Calculated properties

Within r²SCAN+SOC, the S_N defect in rocksalt thorium mononitride (Fm-3m, #225) (1 in 16) is found to have a DOS within ~0.4 eV of EF of 0.429 states/eV per atom. spinel trinickel tetrasulfide was studied in GGA-PBE, where its DOS within ~0.4 eV of EF equals 0.574 states/eV per atom. Within GGA-PBE, Ti6AgAu (Fm-3m) is found to have a DOS within ~0.4 eV of EF of 1.571 states/eV per atom, a near-EF spin polarization of -2.27 % and a largest single-site spin moment (m_max) of 0.194 μB. Within GGA-PBE, Sb substituting for Bi in Rb2Sc2Bi2S (I4/mmm) (1 in 10) is found to have a DOS within ~0.4 eV of EF of 0.285 states/eV per atom. Within LAK, SnSi4C (P3m1, #156) (under -1.6% of biaxial strain in the (0001) plane (on the ordered crystal's own axes)) is found to have a DOS within ~0.4 eV of EF of 0.222 states/eV per atom. Si3CGe2 (P3m1) was studied in RPBE, where its DOS within ~0.4 eV of EF equals 0.130 states/eV per atom. Within GGA-PBEsol, PbSiGe2 (R3m, #160) is found to have a DOS within ~0.4 eV of EF of 0.179 states/eV per atom. Within GGA-PBEsol, the Vac_C[0] defect in Zr2CN (R-3m, #166) (28-atom cell) is found to have a DOS within ~0.4 eV of EF of 0.267 states/eV per atom. Within PBE+D3(BJ), the Al_Sn defect in SnGe (F-43m, #216) (6.25% Al) (remark: doubtful) is found to have a DOS within ~0.4 eV of EF of 0.121 states/eV per atom. Within SCAN, In3La (Pm-3m, #221) is found to have a DOS within ~0.4 eV of EF of 0.444 states/eV per atom. Within DFT-LDA, the F_O defect (next to 3 Ru) in Ru3WO8 (R-3, #148) (12.5% F) is found to have a DOS within ~0.4 eV of EF of 0.549 states/eV per atom. Within vdW-DF-cx, PtIrHf2Si2 (Pmc2_1, #26) is found to have a DOS within ~0.4 eV of EF of 0.475 states/eV per atom. Cu3SbSe4 (I-42m, #121) was studied in GGA-PBE, where its DOS within ~0.4 eV of EF equals 0.443 states/eV per atom. Ga2NP (P3m1, #156) (under -4.5% of biaxial strain in the (0001) plane) was studied in GGA-PBEsol, where its DOS within ~0.4 eV of EF equals 0.102 states/eV per atom. Ti substituting for Al (next to 1 Ag and 11 Al) in AgAl5 (P2/m) (1 in 30) was studied in DFT-LDA, where its DOS within ~0.4 eV of EF equals 0.399 states/eV per atom. Within rev-vdW-DF2, the Ga_Pt defect in Pt3TeSe5 (P31m, #157) (1 in 9) is found to have a DOS within ~0.4 eV of EF of 0.318 states/eV per atom. palladium silicide (Pnma, #62) was studied in r²SCAN+rVV10, where its DOS within ~0.4 eV of EF equals 0.186 states/eV per atom. Within GGA-PBE, the Va_Si[0] defect (site 6 of 7) in W4VGe3Si7 (Cm, #8) (30-atom cell) is found to have a DOS within ~0.4 eV of EF of 0.366 states/eV per atom. The P_O defect (site 1 of 3) in Ta2LaKO6 (Cmmm, #65) (1 in 18) was studied in GGA-PBEsol, where its DOS within ~0.4 eV of EF equals 0.296 states/eV per atom. Sn3AlZr5 (P6_3/mcm, #193) was studied in MS2, where its DOS within ~0.4 eV of EF equals 0.615 states/eV per atom. MoZrN2 (P-6m2, #187) was studied in GGA-PBE, where its DOS within ~0.4 eV of EF equals 0.403 states/eV per atom. SiGe4C (Cm, #8) was studied in GGA-PBEsol, where its DOS within ~0.4 eV of EF equals 0.260 states/eV per atom. Within r²SCAN+SOC, the Ta_Nb defect in MoNbN2 (P-6m2, #187) (1 in 8) is found to have a DOS within ~0.4 eV of EF of 0.398 states/eV per atom. Within rev-vdW-DF2, Ta substituting for W in WTiSiGe (Pmm2) (1 in 8) is found to have a DOS within ~0.4 eV of EF of 0.489 states/eV per atom. The C_i[0] defect in AlCrMo (I4mm, #107) (27-atom cell) was studied in r²SCAN (remark: doubtful), where its DOS within ~0.4 eV of EF equals 0.621 states/eV per atom. Ti2CSn MAX phase (P63/mmc) was studied in r²SCAN, where its DOS within ~0.4 eV of EF equals 0.451 states/eV per atom. Within GGA-PBE, a neutral vanadium self-interstitial in RuVSr3O7 (I4mm, #107) (24-atom cell) (remark: doubtful) is found to have a DOS within ~0.4 eV of EF of 0.489 states/eV per atom, a net spin magnetic moment per cell of 3.883 μB and a largest single-site spin moment (m_max) of 1.585 μB. Within r²SCAN, the Vac_Ag[0] defect in AgRbF3 (Pm-3m, #221) (35-atom cell) is found to have a DOS within ~0.4 eV of EF of 0.241 states/eV per atom. Within GGA-PBEsol, a 2D sheet of MoHfSe2Te2 is found to have a DOS within ~0.4 eV of EF of 0.605 states/eV per atom. HfVSi4 (Pm) was studied in r²SCAN+D3(BJ), where its DOS within ~0.4 eV of EF equals 0.467 states/eV per atom. Al substituting for Sn in ZrTi2SnTe8 (P2/m) (1 in 4) was studied in GGA-PBE, where its DOS within ~0.4 eV of EF equals 0.482 states/eV per atom. As substituting for Te (next to 3 Sn) in ZrSn3Te8 (R-3m) (12.5% As) was studied in WC, where its DOS within ~0.4 eV of EF equals 0.607 states/eV per atom.